DFT results

zinkosite (ZnSO4), ε_[010] = +1.6%, uniaxial by AM05 => calculated smallest direct gap 4.314 eV